Simulation summary

Task: estimate the PBEsol+SOC result for rhombohedral praseodymium orthoaluminate.
Answer: theoretical VBM–CBM gap 0.00 eV

Q: What does r2SCAN meta-GGA give for La3RuBi [R3m]?
A: The theoretical VBM–CBM gap is 0.00 eV.